First-principles data

K3NaSeSn2 (space group No. 227) / HSE06 / calculated band gap: 2.07 eV
Sr24MnNbW6N32 (space group Cm), no spin / r²SCANh / calculated band gap: 1.80 eV
AgNb2Se4 (space group No. 8) / HSE06 / calculated band gap: 0.00 eV
Ag2Ga2Se3Te (space group No. 5) / r²SCAN+rVV10 / calculated band gap: 0.82 eV